Simulation summary

| crystal | system | method | remark | thermodynamic charge-state transition energy (0/-1) from the top of the silicon valence band [eV] |
|---|---|---|---|---|
| V_O + Cl near the Al2O3/Si(001) interface | depth 0.2 Å into a-Al2O3 above interface 1, the upper Si(001) face | HISS | one site in one model; a metastable level in HSE06; the same calculation in HSE06 missed its lab check | 1.16 |